Calculated properties

bixbyite In$_2$O$_3$ (space group Ia-3), Zn-Mg pair (ZnIn–MgIn), energetically preferred configuration in each charge state by DFT-r2SCAN (remark: not checked against measurements) -> minimum principal component of the elastic dipole tensor for q = 0 (positive = expansive) -12.3 eV, middle principal value of the elastic dipole tensor P$_{ij}$ at q = 0 (positive = expands the crystal) -8.1 eV, P$_1$ in the 0 charge state (elastic dipole principal values ordered P$_1$ ≥ P$_2$ ≥ P$_3$, positive for dilatation of the crystal) -4.4 eV
Si(100)-(2×1):H with H–Si–Si–H dimers, C atom (in C6H14O3V; bonded to 3 H and C; one of 4 alike) of the adsorbed product of the step Si-H* + VO(OiPr)3 → Si-VO(OiPr)2* + iPrOH, 0.85 nm⁻² coverage by PBEsol ΔSCF on r2SCAN+rVV10 geometries (remark: its lab check passed, but had no case like this; the product may have lower forms) -> C 1s core ionization energy (relative to the vacuum level of the surface with no adsorbate, calibrated using one experimental peak) 289.76 eV
amorphous InGaZnO4 with 6.9 OH per nm², N atom (bonded to 2 C and In, and to Ga of the surface; one of 2 alike) of intact adsorbed In(NMe2)3, coverage 0.86 per nm² by r2SCAN+rVV10 (remark: one small patch, and a learned potential made the glass; the surface is metastable, as it has a lower form) -> d$_{min}$(N–C) 1.46 Å, N-C bond length (max) 1.48 Å, N-In bond distance 2.22 Å, N(adsorbate)-Ga(surface) bond distance 2.02 Å, height above the topmost non-hydrogen atom of the adsorbate-free surface 0.9 Å
amorphous Ga-Zn-O with Ga:Zn = 1:5, O atom (bonded to 4 Zn; 3.66 Å from the defect) at an O vacancy (charge +2; the missing O was bonded to 1 Ga and 2 Zn; nearest metals Zn at 2.0 Å, Zn at 2.7 Å, Ga at 2.7 Å, Zn at 2.8 Å and Zn at 3.0 Å) by HSE06 on r2SCAN geometries (remark: such values missed their lab check; a learned potential made the glass; includes a lasting rearrangement of the glass) -> C_Q(¹⁷O) -1.53 MHz
W (space group Im-3m), randomly placed As atoms on W sites, 3.0 per 100 lattice sites, atoms at rest, averaged over directions by LDA + Kubo-Greenwood on PBEsol geometries (remark: spin-orbit coupling, which is left out, would probably raise it) -> residual resistivity ρ$_0$ 29.3 μΩ cm, concentration-normalised residual resistivity of the defects 9.8 μΩ cm per % of sites
gaseous SiMe2(OSiH3), name: dimethyl(siloxo)silicon by binary-encounter-Bethe (BEB) theory on Hartree-Fock orbitals with an ωB97M-V threshold (remark: this method missed its lab check) -> peak electron-impact TICS 14.2 Å²
reactant complex of the gas-phase ligand exchange Ti(N(CH3)2)4 + Al(CH3)2Cl → Ti(N(CH3)2)3Cl + Al(N(CH3)2)(CH3)2, total electron spin 0 by ωB97X-D3(BJ) -> Ti-N internuclear distance for the bond broken in going from reactants to products 2.11 Å, Mayer bond order of the Ti–N bond broken in the reaction 0.55, Al-Cl internuclear distance for the bond broken in going from reactants to products 2.20 Å, Mayer bond order of the Al–Cl bond broken in the reaction 0.91, d(Ti–Cl) for the bond formed by the reaction 3.52 Å, MBO of the Ti–Cl bond that forms in the reaction 0.12
Ga vacancy with added 2 H near the interface of Si3N4 on the polar faces of Al0.25Ga0.75N, in the Al$_{0.25}$Ga$_{0.75}$N layer, 3.2 Å from its metal-polar (0001) boundary with Si$_3$N$_4$ (interface 1) by DFT-HSE06 (remark: one site in one model; this method missed its lab check) -> Fermi contact coupling of 14N at the atom carrying the most spin, charge state 0 33.3 MHz
GaN, Be-Be pair (Be$_{i}$–Be$_{Ga}$), charge +1, Cs symmetry, local vibrational mode: the 9th highest of 10, in a phonon gap by DFT-r2SCAN -> fraction of the mode's kinetic energy on one N atom 1.59 Å from the defect Be atom 0.18, fraction of the mode's kinetic energy on an N atom 1.77 Å from the defect's Be (larger fraction of 2 such atoms) 0.15, mode kinetic energy fraction on the defect Be with the shorter nearest-neighbor Be–N distance 0.15, mode kinetic energy fraction on N at 1.77 Å from the defect Be atom (lower value of 2 such neighbors) 0.14, fraction of the mode's kinetic energy on the defect Be atom that is farther from its nearest N 0.06, fraction of the mode's kinetic energy on one N atom 1.79 Å from the defect Be atom 0.05
4H-SiC substrate with its polar faces covered by nitrided SiO$_2$, N atom (bonded to 1 H at 1.03 Å and 3 Si at 1.91 to 1.95 Å; bonded to the added H; 0.8 Å into the 4H-SiC from the interface at the C face (000-1) of 4H-SiC) at interstitial H (charge +1; 0.2 Å into the amorphous SiO2 from the interface at the C face (000-1) of 4H-SiC) in a stack by HSE06 ΔSCF (remark: atoms' shifts narrowly missed their lab check; one small model of the interface) -> E$_B$(N 1s, with defect) − E$_B$(N 1s, same atom without defect) 2.72 eV
bare Ag(111), ordered monolayer of the carboxylic acid C7H6O2 (R-COOH → RCOO* + ½ H2, R = phenyl), 3.97 molecules per nm², 2 per cell by optB88-vdW on rev-vdW-DF2 geometries (remark: this kind of calculation missed its lab check; such changes were mostly too negative; noisy by about 0.05 eV) -> work-function modification Δϕ due to the coating -0.56 eV
amorphous In-Ga-Zn oxide (In:Ga:Zn = 3:2:1), Ga atom (bonded to 4 O; 3.20 Å from the defect) at interstitial H (charge -1; as a hydroxyl; nearest metals Zn at 2.4 Å, Ga at 2.4 Å, Ga at 2.5 Å, Ga at 2.7 Å and In at 2.9 Å) by DFT-r2SCAN (remark: such values missed their lab check; a learned potential made the glass; metals trap two of the electrons, and in HSE06 such forms are almost never as stable as charge +1; includes a lasting rearrangement of the glass) -> ⁷¹Ga quadrupole coupling C_Q (eQV_zz/h) 11.1 MHz, η (EFG) 0.46
interstitial-type C defect near the boundary of non-crystalline HfO$_2$ on non-crystalline In$_3$GaZn$_2$O$_8$, 0.9 Å into the amorphous In3GaZn2O8 from interface 2, bonded to 3 O at charge +4, bonded to 1 In + 2 O at charge +2 by DFT-HSE06 (remark: one site in one model; a metastable level; the glass itself may hold the carrier; includes a wider rearrangement of the stack; not converged with the cell's size; this method missed its lab check; includes rebonding) -> 1D configuration coordinate offset ΔQ, charge states +3/+2 36.6 amu^½ Å
shorted capacitor of wurtzite Al0.67Sc0.33N (0001) on Mo(110) and under Ti-ended TiN(111), 8 cation planes thick, ordered alloy with zigzag chains of the rarer cation, bcc Mo and rock-salt TiN strained to fit the film, abrupt single-domain model, at the top electrode by LDA on r2SCAN+rVV10 geometries (remark: the same calculation in r2SCAN+rVV10 missed its lab check; the top electrode is strained by up to 5.6%; includes any change in the interface's bonding) -> ferroelectric modulation of the electron barrier height (polarisation away from minus towards the electrode) -0.96 eV
corundum (Al$_2$O$_3$), vacancy-Y pair (VAl–YAl), charge 0, spin 1/2, about C1 symmetry, nucleus: Al with 6 O at 1.82 to 2.00 Å, 1.87 Å from the atom with the most spin by PBEsol on HSE06 geometries (remark: a lower, rearranged state exists) -> aluminum-27 nuclear quadrupole coupling eQV_zz/h -2.37 MHz, N↑ − N↓ in the atom's Voronoi cell -0.004 electrons
atomic I adsorbed on Si-terminated NiSi2(111) precovered with 15.6 Ni per nm², 1.15 nm² cell by r2SCAN+rVV10//rev-vdW-DF2 (remark: the same calculation in rev-vdW-DF2 missed its lab check on clean surfaces) -> ΔE$_{ads}$ (negative for stable adsorption) -2.98 eV, change in adsorption energy relative to the clean surface (positive = weaker binding) -0.40 eV
a shorted capacitor of polar (Pca21) HfO2 (001) between VO2-ended SrVO3(001) electrodes, 8 cation planes thick, cubic perovskite SrVO3 strained to fit the film, abrupt single-domain model, polarization counted from cubic fluorite by spin-polarized r2SCAN+rVV10 on geometries relaxed without spin (remark: the same calculation in r2SCAN+rVV10 missed its lab check; the electrode is strained by up to 7.2%; an electrode reconstructed; sensitive to spin; includes any change in the interface's bonding) -> ferroelectric modulation of the electron barrier height (polarisation away from minus towards the electrode) -0.97 eV
a bilayer of H-WSeTe (Se-W-Te from the bottom) in AbA CbC stacking, sites lettered from the bottom, anions in capitals by rev-vdW-DF2 (remark: not checked against measurements) -> potential step (top vacuum minus bottom vacuum) 1216.0 mV, rigid-layer shear mode frequency 8.9 cm⁻¹, ω$_{LBM}$ (rigid layers) 21.8 cm⁻¹
bare Rh(111) surface, reaction WF5* → WF4* + F* (further dissociation; following WF6 → WF5* + F*; the grafted W is bonded to three Rh of the surface), A = 0.99 nm² per surface cell by RPBE//r2SCAN+rVV10 (remark: not checked against measurements; its electronic state is in doubt; r2SCAN+rVV10's magnetism here may be an artefact) -> reaction barrier 0.51 eV, activation energy of the reverse reaction 0.43 eV
rutile GeO$_2$, Sb-As pair (SbGe–AsGe), energetically preferred configuration in each charge state by DFT-HSE06 (remark: not checked against measurements) -> minimum principal component of the elastic dipole tensor for q = 0 (positive = expansive) 22.5 eV, middle principal value of the elastic dipole tensor P$_{ij}$ at q = 0 (positive = expands the crystal) 26.9 eV, P$_1$ in the 0 charge state (elastic dipole principal values ordered P$_1$ ≥ P$_2$ ≥ P$_3$, positive for dilatation of the crystal) 35.5 eV
cubic O$_3$Y$_2$ (space group Ia-3), Sn at the Y position (SnY), charge -2, spin 1/2, on the Y site with 6 O at a mean 2.28 Å, about C3 symmetry, nucleus: O with 4 Y at 2.25 to 2.29 Å, 3.83 Å from the atom with the most spin, mean of 3 alike by DFT-HSE06 (remark: this charge is never the stable one) -> p contribution to the site's PAW-sphere spin magnetisation 0.011 electrons
Ge, P-Bi pair (PGe–BiGe), energetically preferred configuration in each charge state by DFT-r2SCAN -> minimum principal component of the elastic dipole tensor for q = 0 (positive = expansive) 3.5 eV, middle principal value of the elastic dipole tensor P$_{ij}$ at q = 0 (positive = expands the crystal) 3.5 eV, P$_1$ in the 0 charge state (elastic dipole principal values ordered P$_1$ ≥ P$_2$ ≥ P$_3$, positive for dilatation of the crystal) 10.4 eV
gaseous ScCp(SiH3), name: (cyclopentadienyl)(silyl)scandium by ωB97M-V//ωB97X-D3(BJ) (remark: not checked against measurements) -> AIE 6.09 eV
InMe3 adsorbed on amorphous Si3N4 with 4.3 F and 4.3 NH per nm², molecular adsorbate, areal density 0.86 nm⁻² by r2SCAN+rVV10 (remark: not checked against measurements; one small patch, and a learned potential made the glass; the surface is metastable, as it has a lower form) -> binding energy to the surface (negative if bound) -0.84 eV